DFT results

| Crystal | Method | Remark | Result |
|---|---|---|---|
| Hf0.5Ta0.5O2.25 glass | r2SCAN+rVV10 | a learned potential made the glass | Cahill–Pohl κ_min at 300 K 0.87 W m⁻¹ K⁻¹; Cahill-Pohl lower limit to the thermal conductivity at high T 0.95 W m⁻¹ K⁻¹; longitudinal acoustic velocity 4.57 km s⁻¹; transverse sound velocity 2.37 km s⁻¹ |
| Si-N glass (23 at.% N, balance Si, ρ = 2.402 g/cm³) | r2SCAN with HSE06's shift | a learned potential made the glass; this method failed a lab check: refractive index | index of refraction (n) for 633 nm light 3.557 |